Simulation summary

At the hybrid DFT (HSE06) level, B<sub>5</sub>PAs<sub>2</sub>Sb<sub>2</sub> (No. 44) shows a cell length a of 3.462 angstrom, a unit-cell edge length b of 3.463 angstrom, a unit cell dimension c of 24.65 angstrom, a ρ of 5.377 g cm⁻³ and a mean NN distance of 2.095 angstrom. At the PET-MAD-S 1.6 (machine-learned potential) level, Ca<sub>2</sub>SSe (No. 166) (-0.75% uniaxial deformation along [0001]) shows an energy difference ΔE with respect to the unstrained lattice of 0.330 meV/atom and a uniaxial stress (tension positive) of -0.551 GPa. According to AM05, CdSiF<sub>6</sub> (No. 225) has a VRH Poisson's ratio of 0.354. According to HISS, ε-Co<sub>3</sub>N (under biaxial strain of -0.75% in the (11-20) plane) (remark: doubtful: the cell isn't fully relaxed) has a calculated band gap of 0.0 eV. At the DFT (PBEsol) level, LiLuNiSn (No. 216) (under biaxial strain of -2% in the (001) plane) (remark: without LO-TO splitting) shows a top zone-centre optical mode of 402 1/cm. According to DFT-LDA, CuAuSn (No. 216) has a cell volume per atom of 19 Å3/atom. According to DSH, CdHg<sub>2</sub>Zn<sub>2</sub>Te<sub>5</sub> (No. 119) has a calculated band gap of 1.2 eV. At the PET-OMAD-S (machine-learned potential) level, Zn<sub>2</sub>SnSiAs<sub>4</sub> (No. 121) (under biaxial strain of -1.6% in the (001) plane) shows a cell volume per atom of 23 Å3/atom. According to mBEEF, α-PbO2-type GeO<sub>2</sub> (No. 60) has a calculated band gap of 2.6 eV. Experiment gives GeO2 (rutile, P42/mnm) a band gap of 4.6 eV. At the r2SCAN+rVV10 level, ZrMoSe<sub>2</sub>Te<sub>2</sub> (No. 10) shows a ⟨d⟩ from the Mo site to its 6 NNs of 2.725 angstrom. At the DFT (PBEsol) level, half-Heusler TiRhBi shows a bulk modulus B of 139 GPa. At the DD-r2SCANH level, InAl<sub>2</sub>Sb<sub>3</sub> (No. 119) shows a calculated lowest direct band-gap energy E<sub>dir</sub> of 1.522 eV.